Computed values

NbB₂ (space group P6/mmm, hexagonal), magnesium replacing niobium
functional: optB86b-vdW on r2SCAN geometries
remark: not checked against measurements
dissolution energy of Mg with elemental bulk Mg and Nb as reference states: 0.92 eV

bare Ru(101̄0) following hydrogen adsorption, 6.5 × 10¹⁴ cm⁻² H added, 0.92 nm² cell
functional: r2SCAN+rVV10
remark: from a provisional projection; its electronic state is in doubt; r2SCAN+rVV10's magnetism here may be an artefact
initial mean ICOHP of intact Ru–Ru backbonds, surface Ru later bonded to 1 added H: -1.64 eV
ICOHP_avg,after of retained Ru–Ru back bonds for surface Ru coordinated by 1 added H: -1.55 eV

α-cristobalite SiO2(101) with 4.9 single silanols per nm², O atom (in C4H10AlO3; bonded to H and O; donating an H bond to O) of the adsorbed product of the step O-AlEt2* + O3 → O-AlEt(CH2CH2-OOOH)* (earlier: AlEt3 monomer binds at O-H and loses Et as C2H6), coverage 0.61 per nm²
functional: r2SCAN ΔSCF on r2SCAN+rVV10 geometries
remark: its lab check passed, but had no case like this; the product may have lower forms
initial-state term of ΔE_B(O 1s) relative to the substrate line: 1.25 eV

monoclinic HfO₂, nitrogen replacing oxygen complexed with a vacant oxygen site, on the O site with 3 Hf neighbours at a mean 2.08 Å and the O site with 3 Hf neighbours at a mean 2.08 Å, net spin 0 μB at charge +3 and 1 μB at charge +2, in a metastable form at charge +2
functional: HSE06
remark: one charge is never the lowest (negative U); from an extrapolated curve; such barriers missed their lab check, and real ones can be far lower
classical electron-capture energy barrier from the crossing of the configuration-coordinate curves, initial charge +3: 0.15 eV

aniline adsorbed on zinc-blende ZnS(110), with one H2S for each top Zn, a third of them split into SH and H, coverage 0.82 per nm², intact
functional: rev-vdW-DF2//r2SCAN+rVV10
remark: not checked against measurements; at best metastable, as a reacted form is lower in r2SCAN+rVV10
ΔE_ads (negative means binding): -0.55 eV

reaction AlH3(N(CH3)3)* → AlH2(N(CH3)3)* + H* on Al-terminated θ-CuAl2(001) precovered with 2.2 hfac per nm², 1.83 nm² cell, hfac: hexafluoroacetylacetonate
functional: harmonic transition-state theory on optB88-vdW//rev-vdW-DF2
remark: the same calculation in rev-vdW-DF2 missed its lab check on clean surfaces' barriers; the surface itself rearranges; the layer rearranges into a lower form than its reference; the layer has a lower arrangement that the search missed; counts from the reactant's rearranged layer; the top may be too high, as its layer is in a higher form than the reactant's; the search may have missed a lower arrangement of the layer; may be too fast, as any rise to the separated fragments isn't counted
log10 of the forward rate coefficient in s⁻¹ at 200 °C: 9.4
log10 of the forward rate coefficient in s⁻¹ at 300 °C: 10.3
log10 of the forward rate coefficient in s⁻¹ at 400 °C: 10.9

a-In-Zn-O (cation ratio In:Zn = 1:5), O atom (neighbours Zn at 1.93 Å (which has 4 O), Zn at 1.97 Å (4 O), Zn at 2.03 Å (4 O), In at 2.14 Å (5 O); 2.63 Å from the defect) at interstitial H (charge -1; as H on metal; nearest metals In at 1.8 Å, Zn at 1.8 Å, Zn at 2.8 Å, Zn at 2.9 Å and Zn at 3.0 Å)
functional: LAK ΔSCF on r2SCAN geometries
remark: not checked against measurements; a learned potential made the glass; usually not the lowest form at this charge; without the cell's charged background, about 0.2 eV higher per unit of positive charge
XPS chemical shift ΔE_b of the O 1s level relative to its mean in the defect-free film: -0.22 eV

ZnGaInO₄ (space group P2/m, monoclinic), tin replacing gallium complexed with a vacant indium site, with its cations ordered, on the In site with 6 O neighbours at a mean 2.19 Å, net spin 2 μB at charge +2 and 1 μB at charge +1
functional: r2SCAN
remark: the same atoms are lower as another defect; one charge would lose its carrier to a band
configuration coordinate displacement ΔQ for the +2/+1 transition: 1.81 amu^½ Å
maximum displacement of any atom between the q = +2 and q = +1 geometries: 0.11 Å

bare β-Ga2O3(010), ordered monolayer of the amine C4H11N (R-NH2 → RNH2*, R = butyl), 2.91 molecules per nm², 2 per cell
functional: rev-vdW-DF2
remark: this kind of calculation missed its lab check; such tilts were far too large; includes a rearrangement of the surface
average tail tilt angle from the surface normal: 68.5 degrees

bare NiSi (010) substrate (Pnma axes, b < a, c), surface Si atom (bonded to 4 Ni and Si, and to C of the adsorbate; 0.1 Å above the adsorbate-free surface's top heavy atom) beside intact adsorbed CF3, coverage 0.89 per nm²
functional: RPBE ΔSCF on r2SCAN+rVV10 geometries
remark: its lab check passed, but had no case like this; the thin slab distorts; the surface is metastable, as it has a lower form; at best metastable, as a reacted form is lower
E_B(Si 2p3/2) (E_F = 0, calibrated to one experimental line): 99.42 eV
Si 2p3/2 core-level shift with respect to the substrate line: -0.25 eV

theta-Al₂O₃ (space group C2/m, monoclinic), fluorine replacing oxygen complexed with a vacant oxygen site, charge 0, spin 1/2, on the O site with 3 Al at a mean 1.83 Å and the O site with 3 Al at a mean 1.79 Å, about C1 symmetry, nucleus: Al with 2 O at 1.82 to 1.85 Å and 1 Al at 2.46 Å, with the most spin
functional: r2SCAN on HSE06 geometries
²⁷Al C_Q: 21.4 MHz
atomic spin population (Voronoi partitioning): 0.270 electrons

ZrN (space group Fm3̄m, cubic), randomly distributed Ru_Zr substitutional defects, 12.0 per 100 lattice sites, or 24% of the Zr sites
functional: PBEsol
DOS at E_F: 0.27 states/(eV atom)

a-In-Ga-O (cation ratio In:Ga = 2:1), O atom (bonded to 3 In and 1 Ga; 2.36 Å from the defect) at an O vacancy holding two H (charge 0; as two H on metals; the missing O was bonded to 2 In and 2 Ga; nearest metals In at 1.9 Å, Ga at 2.1 Å, In at 2.1 Å, Ga at 2.9 Å and Ga at 3.4 Å)
functional: LAK on r2SCAN geometries
remark: such values missed their lab check; a learned potential made the glass; includes a lasting rearrangement of the glass
¹⁷O quadrupole coupling constant (C_Q): -1.83 MHz

acid hydrolysis of the Si–F bond in Si(SiH₃)₃–F (a cluster model of halogen-etched silicon) by H₃O⁺ in aqueous solution, 2 further explicit waters, etchant at 1 mol/L, direct path with no adduct
functional: DLPNO-CCSD(T)/CBS//B3LYP-D4 plus ωB97M-V/SMD solvation
remark: this method missed its lab check; the change with temperature is unreliable; probably too high, as the hydronium must stay beside the bond
log₁₀(k_TST/s⁻¹) per bond (80 °C, [etchant] = 1 M): -1.7
log₁₀(k_TST/s⁻¹) per bond (160 °C, [etchant] = 1 M): -0.6

4H-polytype SiC(0001) with a single H on each top Si atom, after it has adsorbed 3.1 HCl per nm², reaction HCl(g) → HCl(surface, split or whole), 0.98 nm² cell
functional: RPBE//r2SCAN+rVV10
remark: r2SCAN+rVV10 missed its lab check on metals; a rebuilt layer, which a real surface needn't reach; on the hexagonally stacked one of this polytype's two terraces
ΔE_r averaged over coverage from 0 to this value: -0.16 eV
average reaction energy from 2.0 per nm² to this coverage: -0.25 eV

β-Si₃N₄(0001) with surface densities of 6.0 nm⁻² for NH₂ and 6.0 nm⁻² for NH, band of the symmetric Si-N stretch of NH bonded to two Si (mixed with the skeletal bend at Si bonded to C, N and two O; antisymmetric Si-O stretch of O bonded to C and Si; the higher in wavenumber of 2 such; one mode per cell) at the reacting site after the step N-H* + Si(nPr)(OMe)3 → N-Si(nPr)(OMe)2* + MeOH, 1.5 nm² cell
functional: r2SCAN+rVV10
remark: not checked against measurements; the product may have lower forms
IR intensity per cell from the dynamic dipole normal to the surface: 1.2 km/mol